Formula	Case	Method	Remark	Surface work function in the presence of the adsorbate [eV]
bare RuAl(110)	reacted XeF2 (split into Xe (on Ru), F (on Al) and F (on Al and Ru)), coverage 1.00 per nm²	r2SCAN on r2SCAN+rVV10 geometries	other products may be lower	4.63